Computed values

InGaZnO4 (R3m) with W on 25% of the Zn sites (3.1×10²¹ cm⁻³) (crystal with Ga and Zn in separate layers, periodic array of neutral dopants, at the undoped r2SCAN lattice, site symmetry m, no spin-orbit coupling) was studied in r²SCAN (remark: not checked against measurements; another form is close in energy, and other methods may prefer it; its carriers are neither clearly free nor bound; the valence band edge is ill-defined), where its mean energy of the second-lowest majority-spin W d level in the conduction band (above the valence band edge) equals 4.32 eV, its bottom of the second-lowest majority-spin W d level in the conduction band (above the valence band edge) equals 3.99 eV, its top of the second-lowest majority-spin W d level in the conduction band (above the valence band edge) equals 4.59 eV, its filling of the second-lowest majority-spin W d level in the conduction band equals 0.0 % and its share on W of the second-lowest majority-spin W d level in the conduction band equals 53 %.
W-doped InGaZnO4 (R3m, 11.1% of Zn sites substituted, 1.4×10²¹ cm⁻³) (crystal with separate Ga and Zn layers, neutral dopants in a periodic supercell, undoped r2SCAN lattice parameters, Cs site symmetry, without SOC) was studied in TASK on r2SCAN geometries (remark: not checked against measurements), where its mean energy of the second-lowest majority-spin W d level in the conduction band (above the valence band edge) equals 5.00 eV, its bottom of the second-lowest majority-spin W d level in the conduction band (above the valence band edge) equals 4.94 eV, its top of the second-lowest majority-spin W d level in the conduction band (above the valence band edge) equals 5.05 eV, its filling of the second-lowest majority-spin W d level in the conduction band equals 0.0 % and its share on W of the second-lowest majority-spin W d level in the conduction band equals 64 %.
W-doped InGaZnO4 (R3m, 25% of Ga sites substituted, 3.1×10²¹ cm⁻³) (crystal with separate Ga and Zn layers, neutral dopants in a periodic supercell, undoped r2SCAN lattice parameters, Cs site symmetry, without SOC) was studied in TASK on r2SCAN geometries (remark: not checked against measurements; another form is close in energy, and other methods may prefer it; dopant states pin the Fermi level, so the carrier count is an estimate), where its mean energy of the second-lowest majority-spin W d level in the conduction band (above the valence band edge) equals 3.32 eV, its bottom of the second-lowest majority-spin W d level in the conduction band (above the valence band edge) equals 3.24 eV, its top of the second-lowest majority-spin W d level in the conduction band (above the valence band edge) equals 3.38 eV, its filling of the second-lowest majority-spin W d level in the conduction band equals 94 % and its share on W of the second-lowest majority-spin W d level in the conduction band equals 72 %.
heavily tungsten-doped SnO2 (P42/mnm) with 2.08% tin-site substitution (5.7×10²⁰ cm⁻³) (regularly spaced neutral dopants, constrained to the pristine r2SCAN cell, no SO coupling) was studied in LAK on r2SCAN geometries (remark: not checked against measurements), where its mean energy of the second-lowest majority-spin W d level in the conduction band (above the valence band edge) equals 3.39 eV, its bottom of the second-lowest majority-spin W d level in the conduction band (above the valence band edge) equals 3.24 eV, its top of the second-lowest majority-spin W d level in the conduction band (above the valence band edge) equals 3.47 eV, its filling of the second-lowest majority-spin W d level in the conduction band equals 0.0 % and its share on W of the second-lowest majority-spin W d level in the conduction band equals 71 %.
W-doped SnO2 (P42/mnm, 4.17% of Sn sites substituted, 1.1×10²¹ cm⁻³) (regularly spaced neutral dopants, constrained to the pristine r2SCAN cell, no SO coupling) was studied in HSE06 on r2SCAN geometries (remark: not checked against measurements; dopant states pin the Fermi level, so the carrier count is an estimate), where its mean energy of the second-lowest majority-spin W d level in the conduction band (above the valence band edge) equals 5.06 eV, its bottom of the second-lowest majority-spin W d level in the conduction band (above the valence band edge) equals 5.04 eV, its top of the second-lowest majority-spin W d level in the conduction band (above the valence band edge) equals 5.10 eV, its filling of the second-lowest majority-spin W d level in the conduction band equals 0.0 % and its share on W of the second-lowest majority-spin W d level in the conduction band equals 70 %.